Computed values

LDA predicts that ordered GeTe0.5Se0.5 in R3m, #160 has a calculated lowest direct bandgap of 0.413 eV.
SevenNet-0 (machine-learned potential) gives ordered Sr0.5Ca0.5SnO3 in P4/mmm, #123 an E_f of -2.17 eV per atom.
rev-vdW-DF2 predicts that a nanosheet of ReMoS2Se2 has an average DOS within approximately ±0.2 eV of the Fermi level of 0.514 states/eV per atom.
PET-OMat-S (machine-learned potential) predicts that fluorite-type nickel disilicide has a minimum optical phonon frequency ω_min at the Γ point (imaginary modes negative) of 291.9 cm-1.